DFT results

crystal	space group	expt.	functional	crystal binding energy relative to isolated atoms [eV atom⁻¹]
SbS2	C2/m	-	AFQMC	3.182
CsBr	P6₃/mmc	CsBr (Pm-3m): cohesive energy = 591 kJ/mol (heats of formation)	AFQMC	3.093